DFT results

According to HSE06, rhombohedral Ir4P4Te3S in R3, #146 (+3% biaxial strain in the (0001) plane) has a unit cell dimension a of 8.619 Å, a c-axis length of 10.18 Å, a density of 9.947 g/cm3, a mean nearest-neighbour (NN) spacing of 2.385 Å, a shortest Ir–X distance (X in the first shell) of 2.375 Å and a longest center-to-vertex distance in the Ir coordination polyhedron of 2.636 Å.
In experiments on unstrained WO3 (P21/c), the band gap is 2.7 eV. At the TASK level, tetragonal WO3 in P4/ncc, #130 (-2% biaxial strain in the (001) plane) shows a computed band gap of 2.13 eV.
At the PET-MAD-S 1.6 (machine-learned potential) level, TaNb2WO6 in R3 (remark: doubtful: the cell and its end members may not have kept one structure) shows a formation energy referenced to the R3 phases of Nb3WO6 and Ta3WO6 of -2.183 meV/atom.
According to r2SCAN0+SOC, monoclinic K2CaSn2S4 in C2/m, #12 (+2.4% biaxial strain in the (100) plane) has a computed band gap of 2.32 eV.
According to PBEsol+DMFT, Mn2Al3In in Fmmm has a computed band gap of 0.00 eV.
At the r2SCAN+rVV10 level, hexagonal ZrSe2 in P63mc, #186 (on the lattice of TiSe2) shows a lowest zone-center optical phonon frequency (negative if imaginary) of 27.23 cm^-1.
According to rVV10, In2TeS4 in C2/m has a lowest zone-center optical phonon frequency (negative if imaginary) of -43.87 cm^-1.
According to GLLB-SC, orthorhombic CdBe2S2Se in C222, #21 has a me* of 0.30 m_0.
At the HSE06 level, trigonal LaAgCdSb2 in P3m1, #156 (at 1 GPa) shows a computed band gap of 0.52 eV.
According to HISS, trigonal TaV2SiC4 in P3m1, #156 (+2% biaxial strain in the (10-10) plane) has a computed band gap of 0.00 eV.
At the PBEsol level, monoclinic Pb7Sn3 in C2/m, #12 (-1% biaxial strain in the (001) plane) shows a longest center-to-vertex distance in the Pb coordination polyhedron of 3.529 Å and a lattice strain perpendicular to the (001) planes of 1.155 %.
At the HSE06 level, ReAg8 in I4/mmm shows a formation energy from the elements of 0.39 eV atom⁻¹.
According to PBEsol, LuBiO4 in C2/c has a formation energy from the elements of -2.05 eV atom⁻¹.
According to PBEsol, cubic YScCuAg in F-43m, #216 has a lowest zone-center optical phonon frequency (negative if imaginary) of 67.76 cm^-1, an e-ph coupling constant of 0.514 and a conduction-electron mean free path at 300 K of 4.136 nm.
At the r²SCAN level, triclinic YLu3S8 in P1, #1 (remark: without LO-TO splitting) shows a highest phonon wavenumber at q = 0 (without LO–TO splitting) of 522 cm^-1.
According to HSE06+D3(BJ), V3S5Se in P3m1 has a volume per atom of 16.6 A^3/atom.
At the r²SCAN level, trigonal MgSc2C2 in P-3m1, #164 shows a formation energy from the elements of -0.30 eV atom⁻¹.
At the r²SCAN level, tetragonal AgGa3As2Te2 in P-4m2, #115 shows a lowest zone-center optical phonon frequency (negative if imaginary) of 25.76 cm^-1.
At the PBEsol level, RbCs4F5 in C2/m (remark: doubtful) shows a harmonic mean of the directional hole effective masses of 2.194 m_0.
At the r²SCAN level, monoclinic KAgBiCl6 in C2, #5 shows a formation energy from the elements of -1.18 eV atom⁻¹.
According to PET-MAD-S 1.6 (machine-learned potential), Ag2AuCu5 in Cmmm has a volume per atom of 13.8 A^3/atom.
At the PBEsol level, tetragonal MgLaIrGe2 in I-4m2, #119 (remark: without LO-TO splitting) shows a highest phonon wavenumber at q = 0 (without LO–TO splitting) of 311 cm^-1.
At the PBEsol level, tetragonal YScTi in I4mm, #107 shows an orientationally averaged ρλ figure of merit of 11.04 10⁻¹⁶ Ω m², an in-plane ρλ product of 8.960 10⁻¹⁶ Ω m², a ρλ product along [001] of 20.58 10⁻¹⁶ Ω m², a Poisson's ratio from the Hill-averaged bulk and shear moduli of 0.287, a longitudinal wave speed cL in a polycrystal of 4.697 km/s and an isotropic aggregate VS of 2.566 km/s.
At the LDA level, tetragonal TaNb2C3 in P4/nmm, #129 shows a DOS near EF (about ±0.4 eV) of 0.340 states/eV per atom.
At the optB88-vdW level, cubic TiMnRhSi in F-43m, #216 shows a modulus of rigidity (Hill average) of 107.0 GPa, a VRH Young's modulus of 276.4 GPa, an elastic modulus C11 of 379.9 GPa, an elastic modulus C12 of 141.0 GPa and an elastic modulus C44 of 99.52 GPa.
According to PBEsol, monoclinic CdHgBi2As2 in Pm, #6 has a lowest zone-center optical phonon frequency (negative if imaginary) of 37.09 cm^-1.
According to PET-OMAD-S (machine-learned potential), Al4PSb3 in Amm2 has a lattice thermal conductivity at 300 K, averaged over x, y and z of 21.12 W/m-K and an isotropic average of the lattice thermal conductivity tensor at 300 K in the absence of isotopic disorder of 21.46 W/m-K.
At the PBEsol level, cubic LiAgSe in F-43m, #216 (on the lattice of LiAgTe) (remark: without LO-TO splitting) shows a highest phonon wavenumber at q = 0 (without LO–TO splitting) of 166 cm^-1.
According to HSE06+D3, β-SrBr2 in Fm-3m has a computed direct band gap of 5.646 eV.
According to HISS, trigonal Hf2Sn3S10 in P-3m1, #164 has a computed band gap of 2.33 eV.
At the PET-OMat-S (machine-learned potential) level, tetragonal IrNi2ZnB in P4/mmm, #123 (remark: without LO-TO splitting) shows a highest phonon wavenumber at q = 0 (without LO–TO splitting) of 713 cm^-1.
According to PBEsol, monoclinic GeSnO4 in P21/c, #14 (remark: without LO-TO splitting) has a highest phonon wavenumber at q = 0 (without LO–TO splitting) of 769 cm^-1.